DFT results

TASK run on Ba2SrCaTe4 [Cmmm] finished: direction-averaged hole mass mh (harmonic mean) = 0.445 m0
PBEsol run on beta-beryllium monoxide, ε_[110] = +2%, uniaxial finished: strain energy = 2.956 meV per atom, longitudinal stress in uniaxial tension (+) or compression (−) = 6.646 GPa
HSE06 run on sodium silver titanium sulfide (Na2Ag2TiS4) [C222, #21] finished: calculated Eg = 2.2 eV
r2SCAN run on Ca3Mg4Ag2La3 [Imm2] finished: mean density of states in a window of roughly ±0.4 eV centred on EF = 0.787 states/eV per atom, Hill shear modulus = 19.04 GPa, E_Hill = 48.45 GPa, highest phonon frequency at q = 0 for the cell used in the calculation = 224.3 cm-1, formation energy referenced to the Fm-3m phases of CaMg2La and CaAg2La = 30.96 meV per atom, isotropic Poisson ratio (VRH) = 0.273
r2SCAN run on Si5Sn [I-4m2, #119] finished: density ρ = 3.223 g cm⁻³, average distance from each atom to its closest neighbor = 2.408 angstrom, unit cell dimension a = 3.969 angstrom, lattice parameter c = 16.95 angstrom, mean bond length between the Sn site and its 4 nearest neighbours = 2.549 angstrom
r2SCAN run on barium zirconium tungsten oxide (BaZrWO6) [P312, #149] (remark: without LO-TO splitting) finished: highest Γ-point phonon frequency = 789 cm-1
PBEsol run on Al2AsGaN2 [Cm, #8] finished: calculated Eg = 0.0 eV
SOGGA run on ordered Mg0.875Zn0.125 [Fm-3m, #225] finished: formation enthalpy = 0.0 eV atom⁻¹